AlMoO₄(010) (space group Cmmm), O-terminated, with AlMoO₂ beneath, from the bulk band edges
functional: r²SCAN+U
electron affinity: 5.16 eV

ordered Mg₀.₂₅Cd₀.₇₅Se(110) (space group P-43m), Cd₂Se₂-terminated, with MgCdSe₂ beneath, from the bulk band edges
functional: r²SCAN+rVV10
electron affinity: 4.70 eV

CaGa2As2O7 (space group R32), (0001) surface, ending in half a plane of Ca over 3 O, from the bulk band edges
functional: HSE06
electron affinity: 0.24 eV

PrSc₃(BO₃)₄(10-2) (space group C2/c), terminated by half a layer of B₄O₁₂, with PrSc₃ beneath, from the bulk band edges
functional: HSE06
remark: 4f levels left out
electron affinity: 2.21 eV

Cu₂InAlSe₃S(01-1) (space group P1), Se-terminated, with Al beneath, from the bulk band edges
functional: HSE06
electron affinity: 4.21 eV

olivine MnPO₄(101), terminated by 2 O, with O beneath, from the bulk band edges
functional: r²SCAN+U
electron affinity: 6.57 eV

Cu₂HgSiTe₃Se(010) (space group Cm), CuTe-terminated, with HgSiTeSe beneath, from the bulk band edges
functional: HSE06
electron affinity: 4.78 eV

ordered Ga₀.₇₅Al₀.₂₅N(010) (space group Pm), GaAlN₂-terminated, with Ga₂N₂ beneath, from the bulk band edges
functional: r²SCAN
electron affinity: 3.09 eV

Ag₂MgGeO₄(100) (space group I-4), O-terminated, with O and Ag₂MgGe beneath, from the bulk band edges
functional: r²SCAN
electron affinity: 5.85 eV

Ca5Se4S (space group Immm), (001) surface, ending in half a plane of CaSe over CaS, from the bulk band edges
functional: HSE06
electron affinity: 2.30 eV

Rb4P2S6·6H2O (space group P21/c), (11-1) surface, ending in 4 H (out of RbS2H4) over O, O (out of RbO), Rb, Rb (out of RbO), RbS2 (out of RbS2H4) and H, from the bulk band edges
functional: r²SCAN
electron affinity: 0.56 eV

Sr₂InAlS₅(010) (space group Cmc2₁), InS-terminated, with S beneath, from the bulk band edges
functional: r²SCAN
electron affinity: 3.74 eV

monoclinic LaTaO₄(100) (space group P2₁/c), O-terminated, with LaO beneath, from the bulk band edges
functional: r²SCAN
electron affinity: 2.26 eV

KNdW₂O₈(11-1) (space group C2/m), O-terminated, with O, O and WO₂ beneath, from the bulk band edges
functional: r²SCAN
remark: 4f levels left out
electron affinity: 2.98 eV

Ba₃Sn₂(001) (space group P4₃2₁2), Ba-terminated, with Sn beneath, from the bulk band edges
functional: HSE06
electron affinity: 1.49 eV

hexagonal InGaO3 (space group P63/mmc), (10-11) surface, ending in half a plane of In over 2 O, from the bulk band edges
functional: r²SCAN
electron affinity: 3.96 eV